Relaxed structures from a DFT study of an adlayer of Me-amd on Al-terminated Ni2Al3(10-11)

They can include metastable forms and reference structures, such as a clean host or a free molecule. Learned potentials proposed many of the starting structures, and made any amorphous part.

A slab (Al96C32H72N16Ni48), relaxed in rev-vdW-DF2 with the first 80 atoms held:
264
Lattice="14.4624 0 0 -5.5086 13.3723 0 0 0 27.5" pbc="T T F"
Al 3.022 0.398 6
Al 11.372 2.069 6
Al 5.26 3.741 6
Al -0.852 5.412 6
Al 7.498 7.084 6
Al 1.386 8.755 6
Al 9.737 10.427 6
Al 3.625 12.099 6
Al 5.679 1.039 6.108
Al 8.526 1.554 6.054
Al -0.432 2.711 6.108
Al 2.414 3.226 6.054
Al 7.918 4.382 6.108
Al 10.764 4.897 6.054
Al 1.806 6.054 6.108
Al 4.652 6.569 6.054
Al 10.156 7.725 6.108
Al -1.46 8.24 6.054
Al 4.044 9.397 6.108
Al 6.891 9.912 6.054
Al -2.068 11.068 6.108
Al 0.779 11.583 6.054
Al 6.283 12.74 6.108
Al -5.333 13.255 6.054
Ni 1.365 1.507 7.418
Ni 9.716 3.178 7.418
Ni 3.604 4.85 7.418
Ni -2.508 6.521 7.418
Ni 5.842 8.193 7.418
Ni -0.27 9.864 7.418
Ni 8.081 11.536 7.418
Ni 1.969 13.207 7.418
Ni 10.133 0.478 7.528
Ni 4.022 2.149 7.528
Ni 12.372 3.821 7.528
Ni 6.26 5.492 7.528
Ni 0.148 7.164 7.528
Ni 8.498 8.835 7.528
Ni 2.386 10.507 7.528
Ni -3.725 12.178 7.528
Al 5.819 0.945 8.839
Al -0.292 2.617 8.839
Al 8.058 4.288 8.839
Al 1.946 5.96 8.839
Al 10.296 7.631 8.839
Al 4.184 9.303 8.839
Al -1.928 10.974 8.839
Al 6.423 12.646 8.839
Al 2.973 0.43 8.892
Al 8.477 1.587 8.946
Al 11.324 2.102 8.892
Al 2.365 3.258 8.946
Al 5.212 3.773 8.892
Al 10.716 4.929 8.946
Al -0.9 5.445 8.892
Al 4.604 6.601 8.946
Al 7.45 7.116 8.892
Al -1.508 8.273 8.946
Al 1.338 8.788 8.892
Al 6.843 9.944 8.946
Al 9.689 10.459 8.892
Al 0.73 11.616 8.946
Al 3.577 12.131 8.892
Al -5.381 13.287 8.946
Ni 10.275 0.383 10.257
Ni 4.163 2.054 10.257
Ni 12.514 3.726 10.257
Ni 6.402 5.397 10.257
Ni 0.29 7.069 10.257
Ni 8.64 8.74 10.257
Ni 2.529 10.412 10.257
Ni -3.583 12.083 10.257
Ni 12.932 1.025 10.366
Ni 6.82 2.696 10.366
Ni 0.708 4.368 10.366
Ni 9.058 6.04 10.366
Ni 2.946 7.711 10.366
Ni -3.166 9.383 10.366
Ni 5.185 11.054 10.366
Ni -0.927 12.726 10.366
Al 8.607 1.512 11.609
Al 2.495 3.186 11.604
Al 10.845 4.854 11.601
Al 4.732 6.524 11.61
Al -1.379 8.198 11.609
Al 6.971 9.873 11.604
Al 0.86 11.541 11.601
Al -5.254 13.21 11.61
Al 5.806 0.957 11.704
Al -0.309 2.627 11.709
Al 8.036 4.296 11.707
Al 1.924 5.972 11.708
Al 10.282 7.643 11.704
Al 4.168 9.313 11.709
Al -1.95 10.983 11.707
Al 6.401 12.658 11.708
Al 2.942 0.456 11.783
Al 11.299 2.124 11.8
Al 5.185 3.798 11.813
Al -0.932 5.472 11.798
Al 7.419 7.142 11.783
Al 1.313 8.81 11.8
Al 9.661 10.484 11.814
Al 3.545 12.158 11.798
Ni 13.081 0.909 13.217
Ni 1.328 1.567 13.195
Ni 6.982 2.576 13.223
Ni 9.671 3.235 13.188
Ni 0.875 4.249 13.212
Ni 3.537 4.92 13.212
Ni 9.214 5.923 13.196
Ni -2.565 6.596 13.214
Ni 3.096 7.595 13.216
Ni 5.805 8.253 13.195
Ni -3.004 9.262 13.223
Ni -0.315 9.92 13.188
Ni 5.352 10.935 13.212
Ni 8.013 11.606 13.213
Ni -0.772 12.61 13.196
Ni 1.911 13.283 13.214
Al 2.852 2.981 14.24
Al 11.12 4.692 14.243
Al 7.328 9.668 14.24
Al 1.134 11.378 14.243
Al 8.946 1.323 14.256
Al 4.988 6.375 14.265
Al -1.04 8.009 14.256
Al -4.997 13.062 14.265
Al 5.624 1.043 14.464
Al -0.392 2.672 14.473
Al 7.961 4.339 14.473
Al 1.758 6.051 14.481
Al 10.101 7.729 14.464
Al 4.085 9.358 14.473
Al -2.025 11.025 14.473
Al 6.233 12.737 14.481
Al 3.025 0.35 14.642
Al 7.502 7.037 14.642
Al 11.454 2.092 14.696
Al 5.344 3.778 14.717
Al -0.847 5.381 14.669
Al 1.468 8.778 14.695
Al 9.82 10.464 14.717
Al 3.628 12.067 14.667
N 5.607 0.867 16.412
N -0.303 2.475 16.396
N 8.056 4.155 16.398
N 1.735 5.882 16.435
N 10.083 7.553 16.413
N 4.173 9.161 16.396
N -1.93 10.84 16.397
N 6.207 12.57 16.436
H 7.547 0.119 16.519
H 13.582 0.127 16.521
H 7.442 1.853 16.454
H 1.734 1.968 16.484
H 10.07 3.589 16.491
H 1.393 3.678 16.504
H 3.643 5.069 16.533
H 9.783 5.315 16.483
H -2.442 6.801 16.52
H 3.599 6.815 16.519
H -2.542 8.536 16.455
H 6.21 8.657 16.486
H 0.084 10.275 16.49
H 5.867 10.366 16.504
H 8.114 11.754 16.536
H -0.205 12.001 16.484
N 3.353 0.405 16.658
N 11.902 2.081 16.73
N -0.523 5.434 16.688
N 7.828 7.092 16.658
N 1.915 8.766 16.729
N 3.949 12.121 16.686
N 5.802 3.76 16.752
N -4.185 10.446 16.751
C 6.967 0.966 16.893
C 1.041 2.712 16.887
C 9.403 4.364 16.882
C 3.093 5.928 16.927
C -3.019 7.649 16.894
C 5.516 9.401 16.888
C -0.583 11.05 16.882
C 7.564 12.614 16.929
H 11.982 4.805 17.046
H 5.828 6.606 17.006
H 1.991 11.493 17.041
H -4.155 13.29 17.006
C 4.569 0.576 17.198
H 9.901 1.652 17.161
C 13.151 2.167 17.213
H 3.829 3.228 17.203
C 7.054 3.848 17.224
C 0.694 5.604 17.223
C 9.044 7.263 17.198
H -0.087 8.339 17.159
C 3.164 8.852 17.213
H 8.305 9.914 17.203
C -2.932 10.533 17.223
C 5.165 12.291 17.223
C 2.272 0.089 17.585
C -1.588 5.081 17.622
C 6.747 6.777 17.585
C 2.883 11.767 17.619
C 10.843 1.835 17.7
C 4.759 3.486 17.731
C 0.856 8.521 17.699
C 9.235 10.172 17.73
H 7.072 1.021 17.984
H 1.128 2.721 17.981
H 9.497 4.391 17.974
H 3.193 5.944 18.018
H -2.914 7.703 17.985
H 5.602 9.411 17.982
H -0.489 11.076 17.974
H 7.664 12.631 18.02
H -1.329 4.225 18.249
H 6.935 5.871 18.165
H 3.141 10.909 18.244
H -3.048 12.555 18.166
H 2.086 0.898 18.311
H 11.03 0.96 18.324
H -1.852 5.905 18.306
H 1.041 7.644 18.322
H 6.562 7.586 18.31
H 2.62 12.589 18.305
H 4.999 2.644 18.382
H 10.701 2.69 18.386
H 4.565 4.353 18.389
H 9.475 9.331 18.383
H 0.715 9.375 18.385
H 9.041 11.04 18.387
C 4.715 0.395 18.698
H -0.131 1.189 18.737
C 13.462 1.856 18.673
H 8.262 2.885 18.737
C 7.386 3.544 18.681
C 0.844 5.435 18.726
C 9.19 7.082 18.698
H 4.351 7.884 18.738
C 3.473 8.541 18.672
H -1.723 9.57 18.736
C -2.601 10.228 18.68
C 5.314 12.123 18.726
H 0.726 4.38 19.012
H 8.971 6.044 18.982
H 5.186 11.069 19.012
H -1.013 12.73 18.982
H 5.719 0.624 19.067
H 1.816 5.762 19.105
H 10.194 7.311 19.068
H 6.287 12.442 19.106
H 3.997 1.025 19.242
H 12.627 1.369 19.181
H 6.563 3.054 19.206
H 8.472 7.712 19.242
H 2.642 8.041 19.176
H -3.423 9.736 19.204
H -0.759 2.756 19.258
H 7.627 4.451 19.257
H 0.066 5.996 19.262
H 3.7 9.442 19.262
H -2.362 11.134 19.258
H 4.538 12.69 19.26

A slab (Al96Ni48), relaxed in rev-vdW-DF2 with the first 80 atoms held:
144
Lattice="14.4624 0 0 -5.5086 13.3723 0 0 0 27.5" pbc="T T F"
Al 3.022 0.398 6
Al 11.372 2.069 6
Al 5.26 3.741 6
Al -0.852 5.412 6
Al 7.498 7.084 6
Al 1.386 8.755 6
Al 9.737 10.427 6
Al 3.625 12.099 6
Al 5.679 1.039 6.108
Al 8.526 1.554 6.054
Al -0.432 2.711 6.108
Al 2.414 3.226 6.054
Al 7.918 4.382 6.108
Al 10.764 4.897 6.054
Al 1.806 6.054 6.108
Al 4.652 6.569 6.054
Al 10.156 7.725 6.108
Al -1.46 8.24 6.054
Al 4.044 9.397 6.108
Al 6.891 9.912 6.054
Al -2.068 11.068 6.108
Al 0.779 11.583 6.054
Al 6.283 12.74 6.108
Al -5.333 13.255 6.054
Ni 1.365 1.507 7.418
Ni 9.716 3.178 7.418
Ni 3.604 4.85 7.418
Ni -2.508 6.521 7.418
Ni 5.842 8.193 7.418
Ni -0.27 9.864 7.418
Ni 8.081 11.536 7.418
Ni 1.969 13.207 7.418
Ni 10.133 0.478 7.528
Ni 4.022 2.149 7.528
Ni 12.372 3.821 7.528
Ni 6.26 5.492 7.528
Ni 0.148 7.164 7.528
Ni 8.498 8.835 7.528
Ni 2.386 10.507 7.528
Ni -3.725 12.178 7.528
Al 5.819 0.945 8.839
Al -0.292 2.617 8.839
Al 8.058 4.288 8.839
Al 1.946 5.96 8.839
Al 10.296 7.631 8.839
Al 4.184 9.303 8.839
Al -1.928 10.974 8.839
Al 6.423 12.646 8.839
Al 2.973 0.43 8.892
Al 8.477 1.587 8.946
Al 11.324 2.102 8.892
Al 2.365 3.258 8.946
Al 5.212 3.773 8.892
Al 10.716 4.929 8.946
Al -0.9 5.445 8.892
Al 4.604 6.601 8.946
Al 7.45 7.116 8.892
Al -1.508 8.273 8.946
Al 1.338 8.788 8.892
Al 6.843 9.944 8.946
Al 9.689 10.459 8.892
Al 0.73 11.616 8.946
Al 3.577 12.131 8.892
Al -5.381 13.287 8.946
Ni 10.275 0.383 10.257
Ni 4.163 2.054 10.257
Ni 12.514 3.726 10.257
Ni 6.402 5.397 10.257
Ni 0.29 7.069 10.257
Ni 8.64 8.74 10.257
Ni 2.529 10.412 10.257
Ni -3.583 12.083 10.257
Ni 12.932 1.025 10.366
Ni 6.82 2.696 10.366
Ni 0.708 4.368 10.366
Ni 9.058 6.04 10.366
Ni 2.946 7.711 10.366
Ni -3.166 9.383 10.366
Ni 5.185 11.054 10.366
Ni -0.927 12.726 10.366
Al 8.607 1.5 11.647
Al 2.496 3.17 11.647
Al 10.846 4.843 11.647
Al 4.734 6.514 11.647
Al -1.378 8.185 11.646
Al 6.972 9.857 11.647
Al 0.861 11.528 11.647
Al -5.251 13.2 11.647
Al 5.791 0.965 11.722
Al -0.321 2.636 11.722
Al 8.03 4.307 11.721
Al 1.917 5.979 11.722
Al 10.268 7.651 11.722
Al 4.156 9.322 11.721
Al -1.956 10.993 11.721
Al 6.394 12.665 11.722
Al 2.937 0.454 11.778
Al 11.287 2.126 11.776
Al 5.176 3.797 11.779
Al -0.938 5.47 11.777
Al 7.415 7.141 11.777
Al 1.302 8.812 11.777
Al 9.652 10.483 11.777
Al 3.541 12.155 11.778
Ni 13.109 0.907 13.205
Ni 6.998 2.578 13.206
Ni 0.883 4.25 13.204
Ni 9.236 5.921 13.205
Ni 3.123 7.591 13.205
Ni -2.99 9.265 13.204
Ni 5.362 10.935 13.205
Ni -0.751 12.607 13.205
Ni 1.284 1.562 13.28
Ni 9.634 3.233 13.278
Ni 3.521 4.904 13.281
Ni -2.591 6.578 13.28
Ni 5.76 8.246 13.279
Ni -0.351 9.919 13.279
Ni 7.999 11.592 13.28
Ni 1.886 13.261 13.28
Al 8.793 1.374 14.435
Al 2.678 3.049 14.437
Al 11.03 4.72 14.436
Al 4.916 6.39 14.438
Al -1.195 8.064 14.436
Al 7.157 9.733 14.434
Al 1.042 11.406 14.439
Al -5.068 13.079 14.437
Al 3.041 0.387 14.491
Al 5.618 1.079 14.488
Al 11.392 2.058 14.489
Al -0.494 2.753 14.489
Al 5.278 3.725 14.493
Al 7.855 4.425 14.484
Al -0.832 5.402 14.491
Al 1.745 6.093 14.491
Al 7.517 7.071 14.49
Al 10.094 7.768 14.488
Al 1.404 8.742 14.49
Al 3.981 9.437 14.486
Al 9.756 10.415 14.491
Al -2.13 11.11 14.485
Al 3.643 12.083 14.492
Al 6.219 12.783 14.487
